Computed values

Q: What does HSE06 on r2SCAN+rVV10 geometries give for wurtzite AlN with B on 4.17% of the cation sites ((0001) film at -1% biaxial strain, one quasi-random Al46B2N48 cell, uniform polarization reversal through the layered hexagonal structure)?
A: The theoretical energy band gap (at the transition state) is 4.9 eV.

Q: What does LDA give for perovskite SrTiO3 ((001) film at -3% biaxial strain, space group I4cm) (remark: not checked against measurements)?
A: The elastic strain energy relative to the stress-free state is 93.0 meV per formula unit and the mean in-plane stress (positive for tension) is -9.4 GPa.

Q: What does ωB97M-V//PBE0-D3(BJ) give for the gas-phase reaction CH2CHCHCH2 → CH2CHCCH + H2 (remark: not checked against measurements)?
A: The 298 K enthalpy of reaction is 185.2 kJ mol⁻¹.

Q: What does ωB97M-V//ωB97X-D3(BJ) give for the gas-phase dissociative electron attachment e⁻ + TiCl4(PMe3) → TiCl4⁻ + PMe3 (remark: not checked against measurements; far from the other functionals)?
A: The 0 K thermochemical limit for the reaction is -2.28 eV.